Simulation summary

## 4H-SiC, Ta at the C position, 4H polytype, Ta displaced from the quasi-cubic C site, q = +1
r2SCAN + T-matrix results
remark: not checked against measurements; the defect's scattering is probably a little low; a charged defect's resonance can depend on the cell's size
first (lowest) phonon-scattering resonance frequency, from phase shifts, whether sharp or broad: 3.4 THz